DFT results

GeC in P-6m2, neutral interstitial germanium, 36-atom cell by PBEsol -> displacement d_max of the most displaced host atom 2.111 Å
titanium nitride (TiN) in Immm, neutral oxygen in an interstitial position, under +1% of biaxial strain in the (110) plane, 32-atom cell by PBEsol -> displacement d_max of the most displaced host atom 0.296 Å
Cu in Fm-3m, neutral C interstitial, 27-atom cell by PBEsol -> displacement d_max of the most displaced host atom 0.102 Å
In4AlAs4Sb in Cm, neutral Sb interstitial, 30-atom cell by PBEsol -> displacement d_max of the most displaced host atom 1.912 Å
L12 Ag3Au in Pm-3m, neutral B interstitial, 32-atom cell by PBE -> displacement d_max of the most displaced host atom 0.141 Å
B2O3-I, neutral interstitial boron, 45-atom cell by PBEsol -> displacement d_max of the most displaced host atom 0.865 Å
magnesium scandium aluminum oxide (MgScAlO4) in R3m, neutral interstitial magnesium, under +0.5% of biaxial strain in the (0001) plane (on the ordered crystal's own axes), 28-atom cell by PBE -> displacement d_max of the most displaced host atom 0.437 Å
wurtzite CuH, neutral interstitial hydrogen, 48-atom cell by PBEsol -> displacement d_max of the most displaced host atom 0.376 Å
indium gallium zinc oxide (InGaZnO4) in R3m, neutral interstitial indium, under +0.8% of biaxial strain in the (0001) plane (on the ordered crystal's own axes), 28-atom cell by PBE -> displacement d_max of the most displaced host atom 2.608 Å
SnSi4C2Ge3 in Cm, neutral carbon vacancy (next to 2 Si), 30-atom cell by r2SCAN -> displacement d_max of the most displaced host atom 0.742 Å
2H-SiC in P63mc, neutral F interstitial, 48-atom cell by PBEsol -> displacement d_max of the most displaced host atom 0.098 Å
ZnCdTe2 in I-42d, neutral Te interstitial, 32-atom cell by PBEsol -> displacement d_max of the most displaced host atom 1.372 Å
scheelite-type WBaO4 in I41/a, neutral copper in an interstitial position, 24-atom cell by PBE -> displacement d_max of the most displaced host atom 0.608 Å
Al5BN4P2 in P3m1, neutral interstitial boron, 36-atom cell by LDA -> displacement d_max of the most displaced host atom 0.123 Å
TeO2 in P43212, neutral O interstitial, 24-atom cell by PBE -> displacement d_max of the most displaced host atom 0.331 Å
thallium vanadium carbide (TlVC2) in R3m, neutral interstitial thallium, 28-atom cell by PBE -> displacement d_max of the most displaced host atom 1.813 Å
tetragonal HfO2, neutral interstitial hafnium, 24-atom cell by PBE -> displacement d_max of the most displaced host atom 0.207 Å
barium scandium tantalum oxide (Ba2ScTaO6) in Amm2, neutral oxygen vacancy (next to 1 Ta), 30-atom cell by PBE -> displacement d_max of the most displaced host atom 0.140 Å
Ge2Si7C3 in Cm, neutral germanium-on-carbon antisite defect (site 1 of 3), 36-atom cell by r2SCAN -> displacement d_max of the most displaced host atom 0.388 Å
Si3C5 in P-43m, neutral carbon vacancy (next to 1 C), 32-atom cell by PBEsol -> displacement d_max of the most displaced host atom 0.437 Å
rhombohedral Sb in R-3m, neutral H interstitial, 32-atom cell by PBEsol -> displacement d_max of the most displaced host atom 0.228 Å
hafnium tin sulfide (HfSnS4) in P-3m1, neutral lithium in an interstitial position, 24-atom cell by PBE+D3(BJ) -> displacement d_max of the most displaced host atom 0.204 Å
cristobalite-type BPO4 in I-4, neutral interstitial phosphorus, 30-atom cell by r2SCAN -> displacement d_max of the most displaced host atom 0.827 Å
Cd3S2Te in P3m1, neutral oxygen in an interstitial position, under -3% of biaxial strain in the (0001) plane (on the ordered crystal's own axes), 24-atom cell by LDA -> displacement d_max of the most displaced host atom 0.301 Å